First-principles data

Ge2IrTe2Se2 (space group C2/m, No. 12) / r²SCAN+rVV10 / ε_1 at 633 nm 15 / imaginary relative permittivity (2nk) at 633 nm 11
Dy3Rh3Ga8 (space group Immm, No. 71) / r²SCAN / ε_1 at 633 nm 2.4 / imaginary relative permittivity (2nk) at 633 nm 22